formula	symmetry	functional	remark	result
Pu₂H₃Cl	P-3m1, trigonal	HSE06	-	theoretical least direct gap 1.11 eV
Ra2LuBiO6	Fm-3m	HSE06	-	theoretical least direct gap 3.14 eV; theoretical band gap with spin-orbit coupling 3.08 eV; theoretical least direct gap with spin-orbit coupling 3.18 eV
NbVO₅ (niobium vanadium oxide)	P2₁/c, monoclinic	HSE06	-	theoretical least direct gap 3.39 eV; theoretical band gap with spin-orbit coupling 3.39 eV
K₃P₁₁ (potassium phosphide)	Pbcn, orthorhombic	HSE06	-	theoretical least direct gap 2.64 eV; theoretical band gap with spin-orbit coupling 2.59 eV
CsPaIrO₆ (cesium protactinium iridium oxide)	Imma, orthorhombic	HSE06	-	theoretical least direct gap 1.62 eV
Cs₃SmEr₂Se₆ (cesium samarium erbium selenide)	C2/m, monoclinic	HSE06	4f levels left out	theoretical least direct gap 3.03 eV
NbVO₄ (niobium vanadium oxide)	P2₁/c, monoclinic	HSE06	-	theoretical least direct gap 2.51 eV
Cs3Cd2Br7	I4/mmm	HSE06	-	theoretical least direct gap 3.11 eV; theoretical band gap with spin-orbit coupling 2.63 eV; theoretical least direct gap with spin-orbit coupling 2.92 eV
C₁₀H₉BrO₂	P-1, triclinic	HSE06	-	theoretical least direct gap 2.89 eV; theoretical band gap with spin-orbit coupling 2.81 eV
TlHg2InCl4	P1	HSE06	-	theoretical least direct gap 2.02 eV; theoretical band gap with spin-orbit coupling 1.60 eV; theoretical least direct gap with spin-orbit coupling 2.00 eV
CsTcF₈ (cesium technetium fluoride)	P4/nmm, tetragonal	r²SCAN	-	theoretical least direct gap 1.25 eV
Rb₅SbO₄Cl₂	Amm2, orthorhombic	HSE06	-	theoretical least direct gap 4.61 eV; theoretical band gap with spin-orbit coupling 4.58 eV; theoretical least direct gap with spin-orbit coupling 4.61 eV
Li₄OCl₂	I4/mmm, tetragonal	HSE06	-	theoretical least direct gap 7.11 eV; theoretical band gap with spin-orbit coupling 6.69 eV
RbTlCeF₆ (rubidium thallium cerium fluoride)	P4₂nm, tetragonal	HSE06	-	theoretical least direct gap 3.61 eV; theoretical band gap with spin-orbit coupling 3.51 eV; theoretical least direct gap with spin-orbit coupling 3.51 eV
Tl₃Re₂OCl₁₀	I4/mmm, tetragonal	HSE06	-	theoretical least direct gap 1.25 eV
C₂H₈BiGeNS₄	P2₁, monoclinic	r2SCAN+rVV10	-	theoretical least direct gap 2.49 eV; theoretical band gap with spin-orbit coupling 1.94 eV
C4H14Cl2N2O6Zn	C2/c	r2SCAN+rVV10	-	theoretical least direct gap 5.12 eV
K₂UNp₂Te₆ (potassium uranium neptunium telluride)	C2/m, monoclinic	HSE06	-	theoretical least direct gap 1.48 eV
AgAlSiSe₄	I-4, tetragonal	HSE06	-	theoretical least direct gap 3.42 eV; theoretical band gap with spin-orbit coupling 3.13 eV
Tl₂UGeS₄	P2/m, monoclinic	HSE06	-	theoretical least direct gap 1.81 eV
NaCeCu₂Cl₈ (sodium cerium copper chloride)	P-1, triclinic	HSE06	-	theoretical least direct gap 0.93 eV
PuSb₄O₁₂	Im-3, cubic	r²SCAN	-	theoretical least direct gap 2.42 eV; theoretical band gap with spin-orbit coupling 2.08 eV
KCaVBr₆ (potassium calcium vanadium bromide)	C2/c, monoclinic	HSE06	-	theoretical least direct gap 2.81 eV
KHCO₃	P2₁/c, monoclinic	HSE06	-	theoretical least direct gap 7.20 eV; theoretical band gap with spin-orbit coupling 7.20 eV
Be4Si2O7(OH)2	Cmc21	HSE06	-	theoretical least direct gap 7.99 eV; theoretical band gap with spin-orbit coupling 7.82 eV
YAgS₂ (yttrium silver sulfide)	Imma, orthorhombic	HSE06	-	theoretical least direct gap 3.19 eV; theoretical band gap with spin-orbit coupling 1.78 eV
MgMnSnS₄ (magnesium manganese tin sulfide)	Imma, orthorhombic	HSE06	-	theoretical least direct gap 0.59 eV
K₂Al₂As₂O₇	P-3m1, trigonal	HSE06	-	theoretical least direct gap 5.73 eV; theoretical band gap with spin-orbit coupling 5.66 eV
K₂TlPaS₄ (potassium thallium protactinium sulfide)	P2/m, monoclinic	HSE06	-	theoretical least direct gap 2.26 eV; theoretical band gap with spin-orbit coupling 1.74 eV; theoretical least direct gap with spin-orbit coupling 2.02 eV
CaBiVO₅ (calcium bismuth vanadium oxide)	P2₁/c, monoclinic	HSE06	-	theoretical least direct gap 4.51 eV; theoretical band gap with spin-orbit coupling 4.34 eV; theoretical least direct gap with spin-orbit coupling 4.39 eV
Zr₂ON₂	I4/mmm, tetragonal	r²SCAN	-	theoretical least direct gap 2.39 eV
SrZnTeO₅	C2/c, monoclinic	HSE06	-	theoretical least direct gap 3.66 eV; theoretical band gap with spin-orbit coupling 3.66 eV; theoretical least direct gap with spin-orbit coupling 3.66 eV